Sn₂Ge₂SeS₂Te (Pm, #6), Pm order with 22% unlike pairs by DFT-PBEsol -> energy difference ΔE with respect to the Pm arrangement having 67% dissimilar-atom pairs -2.358 meV per atom